Computed values

GaAlAs₂ (P-4m2) doped with cadmium to 3.4×10²⁰ cm⁻³ (3.12% of the aluminum sites), ordered alloy, periodic array of neutral dopants, at the undoped r2SCAN lattice, no spin-orbit coupling; LAK on r²SCAN geometries (remark: the same calculation in HSE06 missed its lab check); optical effective mass along c of the undoped host in the rigid-band approximation at the same hole concentration 0.482 mₑ; optical effective mass perpendicular to the c axis of the undoped host in the rigid-band approximation at the same hole concentration 0.484 mₑ
wurtzite CdS, space group P6₃mc (No. 186), doped with Ga at 1.39% of the Cd sites (2.8×10^20 cm^-3), periodic array of neutral dopants, at the undoped r2SCAN+rVV10 lattice, no spin-orbit coupling; LAK on r²SCAN geometries (remark: the same calculation in HSE06 missed its lab check); cc component of the optical mass tensor for undoped host bands rigidly filled to the same electron density 0.300 mₑ; m_opt,⊥c (undoped host, RBA, matched electron concentration) 0.325 mₑ
InAlP2 (P-4m2) with Cd on 6.25% of the Al sites (6.8×10²⁰ cm⁻³), ordered alloy, periodic array of neutral dopants, at the undoped r2SCAN lattice, no spin-orbit coupling; TASK on r²SCAN geometries (remark: the same calculation in HSE06 missed its lab check); optical effective mass along c of the undoped host in the rigid-band approximation at the same hole concentration 0.723 mₑ; optical effective mass perpendicular to the c axis of the undoped host in the rigid-band approximation at the same hole concentration 0.613 mₑ
Zn-doped InAlP₂ (P-4m2, 1.4×10²¹ cm⁻³, 12.5% of Al sites substituted), ordered alloy, periodic array of neutral dopants, at the undoped r2SCAN lattice, no spin-orbit coupling; HSE06 on r²SCAN geometries (remark: this method missed its lab check); optical effective mass along c of the undoped host in the rigid-band approximation at the same hole concentration 0.690 mₑ; optical effective mass perpendicular to the c axis of the undoped host in the rigid-band approximation at the same hole concentration 0.656 mₑ
V-substituted 2H-MoTe₂ (P63/mmc, 4.17% of Mo replaced, N_V = 5.4×10²⁰ cm⁻³), bulk layered crystal, periodic array of neutral dopants, at the undoped r2SCAN+rVV10 lattice, no spin-orbit coupling; TASK on r²SCAN+rVV10 geometries (remark: the same calculation in HSE06 missed its lab check); optical effective mass along c of the undoped host in the rigid-band approximation at the same hole concentration 2.01 mₑ; optical effective mass perpendicular to the c axis of the undoped host in the rigid-band approximation at the same hole concentration 0.926 mₑ